{"formula": "orthorhombic TeSeO4", "sg": "No. 46", "xc": "r²SCAN", "maximum distance from Te to its first-shell neighbors [Å]": 2.225}
{"formula": "C5H10N2Te2", "sg": "C2/c", "case": "at 2 GPa", "xc": "r2SCAN+D3(BJ)", "maximum distance from Te to its first-shell neighbors [Å]": 2.236, "ΔV/V [%]": -10.94}
{"formula": "CdMnTe2", "sg": "Cm", "case": "-1% biaxial strain in the (001) plane", "xc": "r²SCAN", "maximum distance from Te to its first-shell neighbors [Å]": 2.835, "ε⊥ (normal to the (001) plane) [%]": 0.813}
{"formula": "monoclinic Hf2ZrSe4Te2", "sg": "No. 8", "case": "pressurized to 4 GPa", "xc": "r2SCAN+D3(BJ)", "maximum distance from Te to its first-shell neighbors [Å]": 2.862, "ΔV/V [%]": -9.537}
{"formula": "orthorhombic Bi2TeO6", "sg": "No. 64", "case": "uniaxial strain ∥ [010]: -1%", "xc": "r²SCAN", "maximum distance from Te to its first-shell neighbors [Å]": 1.959, "average lateral strain [%]": 0.213}
{"formula": "monoclinic Hf3PtS4Te4", "sg": "No. 10", "case": "biaxially strained by +2% in the (100) plane", "xc": "r2SCAN+D3(BJ)", "maximum distance from Te to its first-shell neighbors [Å]": 2.951, "ε⊥ (normal to the (100) plane) [%]": -1.158}
{"formula": "orthorhombic PtCuPTe2", "sg": "No. 36", "case": "biaxially strained by +2% in the (100) plane", "xc": "r²SCAN", "maximum distance from Te to its first-shell neighbors [Å]": 2.741, "ε⊥ (normal to the (100) plane) [%]": -1.717}
{"formula": "triclinic C12H12N2Te2", "sg": "No. 2", "case": "pressurized to 6 GPa", "xc": "HSE06+D3", "maximum distance from Te to its first-shell neighbors [Å]": 2.089, "ΔV/V [%]": -23.28}